Simulation summary

r2SCAN meta-GGA gives Hf at the Σ5 (210)[001] symmetric tilt grain boundary in bcc Mo (most stable site, one solute atom per 0.89 nm²) a solute-to-nearest-Mo distance for the Hf solute of 2.82 Å, a Bader charge of the hafnium solute of 1.31 e and a Voronoi atomic volume of segregated Hf of 19.0 Å^3.